{"formula": "Al4CuMo", "sg": "P4/mmm", "case": "(1 0 1) facet, d_slab = 13.5 Å", "xc": "hybrid DFT (HSE06)", "remark": "doubtful: the cells may differ in a second way, such as a distortion that only some of them made, so their differences needn't come from the stated change", "work function [eV]": 4.1}
{"formula": "Ti5Te4", "sg": "I4/m", "case": "(101) surface, 10.3 Å film", "xc": "DFT (PBEsol)", "work function [eV]": 3.6}
{"formula": "CuYP", "case": "(11-20) film, about 8 Å thick, orientation given in the ordered crystal's axes, with gold in place of the outermost copper", "xc": "DFT (r2SCAN)", "work function [eV]": 4.7}
{"formula": "CuP4", "sg": "P21/c", "case": "(0 1 0) facet, d_slab = 7.3 Å", "xc": "HISS", "work function [eV]": 5.5}
{"formula": "Mg3Y3IrPt2", "sg": "P-62m", "case": "(10-10) surface, 18.9 Å film", "xc": "SG4", "work function [eV]": 3.0}
{"formula": "Sn3Au3K", "sg": "Pmmn", "case": "(1 0 0) facet, d_slab = 11.6 Å", "xc": "hybrid DFT (HSE06)", "work function [eV]": 3.9}
{"formula": "TaSn2SSe5", "sg": "Cm", "case": "sheet, 1 layer", "xc": "rVV10", "work function [eV]": 5.4}
{"formula": "Pd2Pt4Mg2B", "sg": "I4/mmm", "case": "(1 0 1) facet, d_slab = 18.6 Å", "xc": "DFT (r2SCAN)", "work function [eV]": 4.9}